Calculated properties

Task: estimate the r²SCAN result for SrMg2InSn (I4mm).
Answer: V/N 27.9 A^3/atom

Task: estimate the HSE06 result for monoclinic Mg<sub>2</sub>Li<sub>3</sub>BrO<sub>6</sub> (C2/m).
Answer: calculated E<sub>g</sub>^dir 3.55 eV and calculated E<sub>g</sub>^SOC 3.39 eV